{"formula": "interstitial C at the Σ = 51 asymmetric grain boundary (1 4̄ 0)/(1̄0 2̄ 7) (48.9°) in bcc-Mo", "case": "site no. 10 of 123 in order of increasing energy from a machine-learning potential, 0.81 solutes per nm²", "xc": "GGA-PBEsol", "remark": "not checked against measurements; the solute changed the boundary's structure", "energy change on moving the solute from its most stable site in bulk Mo to this site (negative if bound) [eV]": -2.02}